Computed values

| Crystal | System | Functional | Remark | Result |
|---|---|---|---|---|
| gas-phase ligand-exchange reaction (C5H5)Mo(CO)2(C3H5) + GeH4 → (C5H5)Mo(CO)2H + GeH3CH2CHCH2 | - | r2SCAN-D4//ωB97X-D3(BJ) | not checked against measurements | transition-state enthalpy at 298 K (relative to the separated reactants, singlet path, step 2 of 2) 165.7 kJ/mol |
| gas-phase silylation Cu(dmap)2 + SiH2Cl2 → Cu(SiHCl2)(dmap) + Hdmap | Hdmap: 1-dimethylamino-2-propanol, dmap: 1-dimethylamino-2-propoxide | r2SCAN-D4//ωB97X-D3(BJ) | not checked against measurements | transition-state enthalpy at 298 K (relative to the separated reactants, doublet path, step 1 of 2) 28.3 kJ/mol |
| gas-phase reaction Hf(MeCp)2(CH3)2 + HOSiH2OSiH2OH → Hf(OSiH2OSiH2OH)(MeCp)2(CH3) + CH4 | path: direct proton transfer from the second OH; second reactant: a molecular model of a pair of neighbouring silanols; surface modeled: silica | r2SCAN-D4//ωB97X-D3(BJ) | not checked against measurements | transition-state enthalpy at 298 K (relative to the separated reactants, singlet path, step 1 of 2) 3.4 kJ/mol |
| ligand exchange Mo(N(CH3)2)4 + AlH3 → MoH(N(CH3)2)3 + AlH2(N(CH3)2) in the gas phase | - | PBE0-D3(BJ)//ωB97X-D3(BJ) | not checked against measurements | transition-state enthalpy at 298 K (relative to the separated reactants, singlet path, step 2 of 2) -112.8 kJ/mol |
| gas-phase ligand exchange Ir(hfac)(CO)2 + AlCl3 → IrCl(CO)2 + Al(hfac)Cl2 | hfac: hexafluoroacetylacetonate | r2SCAN-D4//ωB97X-D3(BJ) | not checked against measurements | transition-state enthalpy at 298 K (relative to the separated reactants, singlet path, step 2 of 2) -62.6 kJ/mol |
| the gas-phase ligand exchange MoH2(EtCp)2 + AlH3 → MoH3(EtCp) + AlH2(EtCp) | - | ωB97M-V//ωB97X-D3(BJ) | not checked against measurements | transition-state enthalpy at 298 K (relative to the separated reactants, singlet path, step 1 of 2) 85.8 kJ/mol |
| the gas-phase ligand exchange Ir(Me-amd)(CO)2 + Si2H6 → IrH(CO)2 + CH3NC(CH3)N(CH3)SiH2SiH3 | Me-amd: N,N'-dimethylacetamidinate | ωB97M-V//ωB97X-D3(BJ) | not checked against measurements | transition-state enthalpy at 298 K (relative to the separated reactants, singlet path, step 2 of 2) 40.9 kJ/mol |
| homogeneous gas reaction in which IrCl3 and SiH2Cl2 swap ligands to yield IrHCl2 and SiHCl3 | - | PW6B95-D3(BJ)//ωB97X-D3(BJ) | not checked against measurements; strong spin-orbit coupling is left out | transition-state enthalpy at 298 K (relative to the separated reactants, triplet path, step 2 of 2) -75.8 kJ/mol |
| gas-phase ligand exchange Sc(Me-amd)Cp2 + SiH2Cl2 → ScCp2Cl + SiH2ClN(C(CH3)(NCH3))(CH3) | Me-amd: N,N'-dimethylacetamidinate | ωB97M-V//ωB97X-D3(BJ) | not checked against measurements | transition-state enthalpy at 298 K (relative to the separated reactants, singlet path, step 2 of 2) 9.0 kJ/mol |
| the gas-phase ligand exchange Co(acac)2 + AlH(CH3)2 → CoH(acac) + Al(acac)(CH3)2 | acac: acetylacetonate | PW6B95-D3(BJ)//ωB97X-D3(BJ) | not checked against measurements | transition-state enthalpy at 298 K (relative to the separated reactants, quartet path, step 2 of 2) -105.0 kJ/mol |
| gas-phase reaction CoCp(CO)2 + SiF(OSiH3)3 → CoF(CO)2 + Si(OSiH3)3(cyclo[CHCHCHCHCH]) | second reactant: a molecular model of a fluoride; surface modeled: silica | PBE0-D3(BJ)//ωB97X-D3(BJ) | not checked against measurements; another of the model's groups binds in the highest saddle, which may lie too low | transition-state enthalpy at 298 K (relative to the separated reactants, singlet path, step 2 of 2) 206.4 kJ/mol |
| gas-phase reaction RhF6 + HCOOH → Rh(HCOO)F5 + HF | - | r2SCAN-D4//ωB97X-D3(BJ) | the same calculation in ωB97M-V missed its lab check on activation energies | transition-state enthalpy at 298 K (relative to the separated reactants, quartet path, step 3 of 3) 67.4 kJ/mol |
| gas-phase silylation Ni(dmap)2 + SiH2Cl2 → Ni(SiHCl2)(dmap) + Hdmap | Hdmap: 1-dimethylamino-2-propanol, dmap: 1-dimethylamino-2-propoxide | r2SCAN-D4//ωB97X-D3(BJ) | not checked against measurements | transition-state enthalpy at 298 K (relative to the separated reactants, triplet path, step 2 of 2) 70.1 kJ/mol |
| gas-phase reaction of RhCl(CO)2 with GeH4 giving the oxidative-addition product RhH(GeH3)Cl(CO)2 | - | PW6B95-D3(BJ)//ωB97X-D3(BJ) | the same calculation in ωB97M-V missed its lab check on activation energies | transition-state enthalpy at 298 K (relative to the separated reactants, singlet path, step 2 of 2) -68.4 kJ/mol |
| gas-phase reaction GeCl(NH2)3 + NH3 → Ge(NH2)4 + HCl | - | r2SCAN-D4//ωB97X-D3(BJ) | the same calculation in ωB97M-V missed its lab check on activation energies | transition-state enthalpy at 298 K (relative to the separated reactants, singlet path, step 1 of 2) 16.0 kJ/mol |
| gas-phase ligand swap Ta(N(CH3)2)5 + SiH2Cl2 → Ta(N(CH3)2)4Cl + SiH2ClN(CH3)2 | - | PBE0-D3(BJ)//ωB97X-D3(BJ) | not checked against measurements | transition-state enthalpy at 298 K (relative to the separated reactants, singlet path, step 2 of 2) -17.3 kJ/mol |
| gas-phase ligand exchange Ru(acac)2(CO)2 + BH3 → RuH(acac)(CO)2 + BH2OC(CH3)(CHC(CH3)(O)) | acac: acetylacetonate | PBE0-D3(BJ)//ωB97X-D3(BJ) (ωB97X-V for some structures) | not checked against measurements | transition-state enthalpy at 298 K (relative to the separated reactants, singlet path, step 1 of 2) -26.3 kJ/mol |
| homogeneous gas reaction in which W(CH3)3F3 and Al(CH3)3 swap ligands to yield W(CH3)4F2 and Al(CH3)2F | - | r2SCAN-D4//ωB97X-D3(BJ) | not checked against measurements | transition-state enthalpy at 298 K (relative to the separated reactants, singlet path, step 2 of 2) -65.8 kJ/mol |
| homogeneous gas reaction in which SnCl2 and BBr3 swap ligands to yield SnBrCl and BBr2Cl | - | PW6B95-D3(BJ)//ωB97X-D3(BJ) | not checked against measurements | transition-state enthalpy at 298 K (relative to the separated reactants, singlet path, step 1 of 2) -16.8 kJ/mol |
| homogeneous gas reaction in which BBr3 and Al(CH3)2Cl swap ligands to yield BBr2Cl and Al(CH3)2Br | - | ωB97M-V//ωB97X-D3(BJ) | not checked against measurements | transition-state enthalpy at 298 K (relative to the separated reactants, singlet path, step 2 of 2) -29.8 kJ/mol |
| gas-phase reaction Hf(CH3O)(MeCp)2(CH3) + HOSiH2OSiH2OH → Hf(OSiH2OSiH2OH)(CH3O)(MeCp)(CH3) + MeCpH | path: direct proton transfer from the second OH; second reactant: a molecular model of a pair of neighbouring silanols; surface modeled: silica; MeCpH: 1-methylcyclopentadiene | PBE0-D3(BJ)//ωB97X-D3(BJ) | not checked against measurements; part of the path wasn't followed, so the barrier may be higher | transition-state enthalpy at 298 K (relative to the separated reactants, singlet path, step 1 of 2) 17.3 kJ/mol |
| the gas-phase ligand exchange ReF6 + Al(CH3)2Cl → ReClF5 + Al(CH3)2F | - | PBE0-D3(BJ)//ωB97X-D3(BJ) | not checked against measurements; strong spin-orbit coupling is left out | transition-state enthalpy at 298 K (relative to the separated reactants, doublet path, step 1 of 2) 2.4 kJ/mol |
| gas-phase ligand exchange Ti(N(CH3)2)2Cl2 + SiH2Cl2 → Ti(N(CH3)2)Cl3 + SiH2ClN(CH3)2 | - | ωB97M-V//ωB97X-D3(BJ) | not checked against measurements; a lower saddle may exist | transition-state enthalpy at 298 K (relative to the separated reactants, singlet path, step 2 of 2) 12.5 kJ/mol |
| gas-phase reaction of RhCl(PF3) with GeH4 giving the oxidative-addition product RhH(GeH3)Cl(PF3) | - | PBE0-D3(BJ)//ωB97X-D3(BJ) | the same calculation in ωB97M-V missed its lab check on activation energies; a lower saddle may exist | transition-state enthalpy at 298 K (relative to the separated reactants, triplet path, step 2 of 2) 35.9 kJ/mol |